DFT results

1. a-InGaZnO4 at a low density of 5.24 g/cm³, Ga atom (bonded to 4 O; 2.79 Å from the defect) at interstitial H (charge +1; as a hydroxyl; nearest metals Ga at 2.3 Å, Zn at 2.5 Å, In at 2.6 Å, Ga at 2.8 Å and Zn at 3.4 Å): HSE06 on r2SCAN geometries (remark: such values missed their lab check; a learned potential made the glass; includes a lasting rearrangement of the glass) quadrupole coupling C_Q of ⁷¹Ga -14.4 MHz